Relaxed structures from a DFT study of AlCl3F adsorbed on Al-terminated D023-ZrAl3(110)

They can include metastable forms and reference structures, such as a clean host or a free molecule. Learned potentials proposed many of the starting structures, and made any amorphous part.

A slab (Al67Cl3FZr18), relaxed in rev-vdW-DF2 with the first 48 atoms held:
89
Lattice="12.1265 0 0 -0.2084 12.1247 0 0 0 27.5" pbc="T T F"
Al 6.063 0 6
Al 0.993 1.01 6
Al 8.05 2.021 6
Al 2.979 3.031 6
Al 10.036 4.042 6
Al 4.966 5.052 6
Al -0.104 6.062 6
Al 6.952 7.073 6
Al 1.882 8.083 6
Al 8.938 9.094 6
Al 3.869 10.104 6
Al 10.925 11.114 6
Al 3.529 0.505 7.417
Zr 10.662 1.439 7.417
Zr 5.437 2.602 7.417
Al 0.444 3.537 7.417
Al 7.502 4.546 7.417
Zr 2.508 5.481 7.417
Zr 9.41 6.644 7.417
Al 4.416 7.579 7.417
Al 11.474 8.588 7.417
Zr 6.481 9.523 7.417
Zr 1.256 10.685 7.417
Al 8.389 11.62 7.417
Al 6.063 0 8.834
Al 0.993 1.01 8.834
Al 8.05 2.021 8.834
Al 2.979 3.031 8.834
Al 10.036 4.042 8.834
Al 4.966 5.052 8.834
Al -0.104 6.062 8.834
Al 6.952 7.073 8.834
Al 1.882 8.083 8.834
Al 8.938 9.094 8.834
Al 3.869 10.104 8.834
Al 10.925 11.114 8.834
Zr 3.451 0.581 10.25
Al 10.584 1.516 10.25
Al 5.515 2.525 10.25
Zr 0.522 3.46 10.25
Zr 7.423 4.623 10.25
Al 2.43 5.558 10.25
Al 9.488 6.567 10.25
Zr 4.495 7.502 10.25
Zr 11.396 8.665 10.25
Al 6.403 9.599 10.25
Al 1.334 10.608 10.25
Zr 8.467 11.543 10.25
Al 6.065 0.001 11.603
Al 8.051 2.018 11.596
Al 10.029 4.044 11.576
Al -0.102 6.065 11.582
Al 1.881 8.077 11.585
Al 3.868 10.101 11.572
Al 0.993 1.015 11.707
Al 2.966 3.013 11.717
Al 4.98 5.064 11.694
Al 6.942 7.062 11.698
Al 8.949 9.112 11.73
Al 10.904 11.103 11.724
Zr 5.452 2.591 13.049
Zr 9.426 6.646 13.041
Zr 6.461 9.529 13.042
Zr 1.257 10.662 13.044
Zr 10.643 1.462 13.06
Zr 2.517 5.462 13.065
Al 7.449 4.625 13.284
Al 4.497 7.494 13.317
Al 3.462 0.552 13.364
Al 11.41 8.652 13.426
Al 8.398 11.614 13.445
Al 0.514 3.462 13.452
Al 10.057 4.07 14.223
Al -0.095 6.064 14.23
Al 1.885 8.057 14.241
Al 3.845 10.04 14.213
Al 8.075 2.106 14.341
Al 5.793 12.02 14.328
Al 0.988 0.988 14.505
Al 4.906 4.998 14.542
Al 8.943 9.132 14.548
Al 10.895 11.113 14.536
Al 2.979 3.026 14.646
Al 7.02 7.138 14.561
Al 5.551 2.181 15.811
F 5.665 0.372 16.128
Cl 5.957 6.046 16.389
Cl 7.526 2.582 16.818
Cl 3.767 2.676 17.094

A slab (Al67Cl3FZr18), relaxed in rev-vdW-DF2 with the first 48 atoms held:
89
Lattice="12.1265 0 0 -0.2084 12.1247 0 0 0 27.5" pbc="T T F"
Al 6.063 0 6
Al 0.993 1.01 6
Al 8.05 2.021 6
Al 2.979 3.031 6
Al 10.036 4.042 6
Al 4.966 5.052 6
Al -0.104 6.062 6
Al 6.952 7.073 6
Al 1.882 8.083 6
Al 8.938 9.094 6
Al 3.869 10.104 6
Al 10.925 11.114 6
Al 3.529 0.505 7.417
Zr 10.662 1.439 7.417
Zr 5.437 2.602 7.417
Al 0.444 3.537 7.417
Al 7.502 4.546 7.417
Zr 2.508 5.481 7.417
Zr 9.41 6.644 7.417
Al 4.416 7.579 7.417
Al 11.474 8.588 7.417
Zr 6.481 9.523 7.417
Zr 1.256 10.685 7.417
Al 8.389 11.62 7.417
Al 6.063 0 8.834
Al 0.993 1.01 8.834
Al 8.05 2.021 8.834
Al 2.979 3.031 8.834
Al 10.036 4.042 8.834
Al 4.966 5.052 8.834
Al -0.104 6.062 8.834
Al 6.952 7.073 8.834
Al 1.882 8.083 8.834
Al 8.938 9.094 8.834
Al 3.869 10.104 8.834
Al 10.925 11.114 8.834
Zr 3.451 0.581 10.25
Al 10.584 1.516 10.25
Al 5.515 2.525 10.25
Zr 0.522 3.46 10.25
Zr 7.423 4.623 10.25
Al 2.43 5.558 10.25
Al 9.488 6.567 10.25
Zr 4.495 7.502 10.25
Zr 11.396 8.665 10.25
Al 6.403 9.599 10.25
Al 1.334 10.608 10.25
Zr 8.467 11.543 10.25
Al 6.067 0 11.582
Al 8.051 2.021 11.585
Al 10.033 4.04 11.586
Al -0.104 6.065 11.585
Al 1.882 8.083 11.585
Al 3.868 10.101 11.584
Al 0.999 1.017 11.703
Al 2.975 3.026 11.701
Al 4.981 5.068 11.713
Al 6.94 7.062 11.719
Al 8.949 9.106 11.719
Al 10.908 11.1 11.713
Zr 5.449 2.601 13.04
Zr 2.507 5.489 13.044
Zr 9.421 6.631 13.043
Zr 6.465 9.537 13.045
Zr 1.256 10.675 13.036
Zr 10.658 1.439 13.051
Al 7.449 4.606 13.411
Al 4.475 7.529 13.416
Al 11.412 8.638 13.409
Al 8.44 11.561 13.413
Al 3.419 0.613 13.467
Al 0.559 3.424 13.489
Al 6.044 0.01 14.234
Al 8.05 2.021 14.236
Al 10.052 4.035 14.234
Al -0.097 6.047 14.232
Al 1.88 8.086 14.234
Al 3.853 10.126 14.24
Al 4.997 5.08 14.508
Al 6.946 7.069 14.527
Al 8.942 9.099 14.526
Al 10.893 11.079 14.508
Al 0.944 0.94 14.62
Al 3.042 3.091 14.61
F 1.098 0.891 16.506
Cl 2.996 3.173 17.088
Cl 3.682 11.868 17.406
Al 2.342 1.155 17.736
Cl 1.44 1.222 19.623

A slab (Al67Cl3FZr18), relaxed in rev-vdW-DF2 with the first 48 atoms held:
89
Lattice="12.1265 0 0 -0.2084 12.1247 0 0 0 27.5" pbc="T T F"
Al 6.063 0 6
Al 0.993 1.01 6
Al 8.05 2.021 6
Al 2.979 3.031 6
Al 10.036 4.042 6
Al 4.966 5.052 6
Al -0.104 6.062 6
Al 6.952 7.073 6
Al 1.882 8.083 6
Al 8.938 9.094 6
Al 3.869 10.104 6
Al 10.925 11.114 6
Al 3.529 0.505 7.417
Zr 10.662 1.439 7.417
Zr 5.437 2.602 7.417
Al 0.444 3.537 7.417
Al 7.502 4.546 7.417
Zr 2.508 5.481 7.417
Zr 9.41 6.644 7.417
Al 4.416 7.579 7.417
Al 11.474 8.588 7.417
Zr 6.481 9.523 7.417
Zr 1.256 10.685 7.417
Al 8.389 11.62 7.417
Al 6.063 0 8.834
Al 0.993 1.01 8.834
Al 8.05 2.021 8.834
Al 2.979 3.031 8.834
Al 10.036 4.042 8.834
Al 4.966 5.052 8.834
Al -0.104 6.062 8.834
Al 6.952 7.073 8.834
Al 1.882 8.083 8.834
Al 8.938 9.094 8.834
Al 3.869 10.104 8.834
Al 10.925 11.114 8.834
Zr 3.451 0.581 10.25
Al 10.584 1.516 10.25
Al 5.515 2.525 10.25
Zr 0.522 3.46 10.25
Zr 7.423 4.623 10.25
Al 2.43 5.558 10.25
Al 9.488 6.567 10.25
Zr 4.495 7.502 10.25
Zr 11.396 8.665 10.25
Al 6.403 9.599 10.25
Al 1.334 10.608 10.25
Zr 8.467 11.543 10.25
Al 6.066 0 11.585
Al 8.049 2.021 11.585
Al 10.033 4.041 11.584
Al -0.104 6.066 11.583
Al 1.883 8.085 11.586
Al 3.867 10.102 11.586
Al 1 1.016 11.703
Al 2.975 3.026 11.701
Al 4.982 5.067 11.713
Al 6.941 7.06 11.719
Al 8.95 9.104 11.719
Al 10.91 11.097 11.712
Zr 10.651 1.438 13.035
Zr 5.446 2.601 13.044
Zr 2.506 5.492 13.04
Zr 9.425 6.627 13.046
Zr 6.467 9.534 13.042
Zr 1.255 10.68 13.051
Al 7.451 4.603 13.416
Al 4.477 7.526 13.411
Al 11.414 8.636 13.412
Al 8.44 11.558 13.409
Al 3.413 0.618 13.49
Al 0.552 3.429 13.467
Al 6.046 0.006 14.233
Al 8.052 2.018 14.235
Al 10.058 4.026 14.241
Al -0.094 6.043 14.235
Al 1.883 8.082 14.236
Al 3.861 10.119 14.234
Al 4.994 5.082 14.509
Al 6.948 7.065 14.527
Al 8.944 9.096 14.526
Al 10.889 11.08 14.508
Al 0.923 0.959 14.621
Al 3.036 3.094 14.609
F 0.859 1.11 16.506
Cl 3.11 3.043 17.088
Cl 11.79 3.886 17.405
Al 1.101 2.36 17.735
Cl 1.179 1.457 19.621

A slab (Al67Cl3FZr18), relaxed in rev-vdW-DF2 with the first 48 atoms held:
89
Lattice="12.1265 0 0 -0.2084 12.1247 0 0 0 27.5" pbc="T T F"
Al 6.063 0 6
Al 0.993 1.01 6
Al 8.05 2.021 6
Al 2.979 3.031 6
Al 10.036 4.042 6
Al 4.966 5.052 6
Al -0.104 6.062 6
Al 6.952 7.073 6
Al 1.882 8.083 6
Al 8.938 9.094 6
Al 3.869 10.104 6
Al 10.925 11.114 6
Al 3.529 0.505 7.417
Zr 10.662 1.439 7.417
Zr 5.437 2.602 7.417
Al 0.444 3.537 7.417
Al 7.502 4.546 7.417
Zr 2.508 5.481 7.417
Zr 9.41 6.644 7.417
Al 4.416 7.579 7.417
Al 11.474 8.588 7.417
Zr 6.481 9.523 7.417
Zr 1.256 10.685 7.417
Al 8.389 11.62 7.417
Al 6.063 0 8.834
Al 0.993 1.01 8.834
Al 8.05 2.021 8.834
Al 2.979 3.031 8.834
Al 10.036 4.042 8.834
Al 4.966 5.052 8.834
Al -0.104 6.062 8.834
Al 6.952 7.073 8.834
Al 1.882 8.083 8.834
Al 8.938 9.094 8.834
Al 3.869 10.104 8.834
Al 10.925 11.114 8.834
Zr 3.451 0.581 10.25
Al 10.584 1.516 10.25
Al 5.515 2.525 10.25
Zr 0.522 3.46 10.25
Zr 7.423 4.623 10.25
Al 2.43 5.558 10.25
Al 9.488 6.567 10.25
Zr 4.495 7.502 10.25
Zr 11.396 8.665 10.25
Al 6.403 9.599 10.25
Al 1.334 10.608 10.25
Zr 8.467 11.543 10.25
Al 8.052 2.02 11.605
Al 10.036 4.041 11.607
Al -0.102 6.057 11.56
Al 1.883 8.091 11.582
Al 3.861 10.103 11.583
Al 5.86 12.122 11.563
Al 1.003 1.025 11.703
Al 2.986 3.032 11.689
Al 4.992 5.064 11.722
Al 6.94 7.046 11.721
Al 8.939 9.09 11.695
Al 10.907 11.106 11.709
Zr 10.659 1.451 13.043
Zr 5.462 2.578 13.049
Zr 2.514 5.508 13.03
Zr 9.431 6.624 13.044
Zr 6.454 9.516 13.031
Zr 1.233 10.703 13.07
Al 0.519 3.488 13.344
Al 8.441 11.546 13.327
Al 4.487 7.508 13.432
Al 3.439 0.588 13.451
Al 7.507 4.542 13.454
Al 11.385 8.677 13.47
Al -0.08 6.1 14.193
Al 1.882 8.105 14.231
Al 3.845 10.104 14.233
Al 5.822 12.095 14.198
Al 8.045 1.934 14.367
Al 10.109 4.055 14.371
Al 3.002 3.074 14.465
Al 5.005 5.049 14.534
Al 6.956 7.032 14.532
Al 8.894 9.072 14.476
Al 0.989 1.025 14.611
Al 10.891 11.116 14.619
Al 10.563 1.458 15.93
F 10.427 11.717 16.32
Cl 8.357 1.43 16.725
Cl 10.495 3.803 16.662
Cl 0.633 1.419 16.922
